First-principles data

HSE06+BSE gives elpasolite-type NaK2GaF6 (Fm-3m, No. 225) an exciton binding energy (lowest direct state) of 1.984 eV, a lowest bright exciton energy of 7.327 eV and a refractive index n at 589 nm with electron-hole interaction of 1.470.

HSE06+BSE predicts that NH4I (Imm2, No. 44) has an exciton binding energy (lowest direct state) of 0.625 eV.

G0W0+BSE predicts that CdTiO3 (R3c, No. 161) has an exciton binding energy (lowest direct state) of 0.471 eV, a lowest bright exciton energy of 3.936 eV and a refractive index n at 589 nm with electron-hole interaction of 2.396.

G0W0+BSE predicts that ferroelectric LiNbO3 (R3c, No. 161) has an exciton binding energy (lowest direct state) of 0.720 eV, a lowest bright exciton energy of 5.189 eV and a refractive index n at 589 nm with electron-hole interaction of 2.272. Experiment gives it a refractive index of 2.31.

HSE06+BSE predicts that Li3MoO3F3 (R3, No. 146) (under biaxial strain of +2% in the (0001) plane, other dimensions fixed) has an exciton binding energy (lowest direct state) of 3.043 eV, a lowest bright exciton energy of 4.020 eV and a refractive index n at 589 nm with electron-hole interaction of 1.785.

HSE06+BSE predicts that CaO (P63/mmc) (+0.75% biaxial strain in the (0001) plane) has an exciton binding energy (lowest direct state) of 0.674 eV, a lowest bright exciton energy of 4.549 eV and a refractive index n at 589 nm with electron-hole interaction of 2.042. Experiment gives unstrained CaO (phase not stated) a refractive index of 1.837 (at 589 nm, made by fusion).

G0W0+BSE predicts that CsAg2F3 (Immm, No. 71) has an exciton binding energy (lowest direct state) of 0.947 eV, a lowest bright exciton energy of 2.890 eV and a refractive index n at 589 nm with electron-hole interaction of 1.788.

G0W0+BSE gives NaBrF2 (P63/mmc, No. 194) an exciton binding energy (lowest direct state) of 2.677 eV and a refractive index n at 589 nm with electron-hole interaction of 1.535.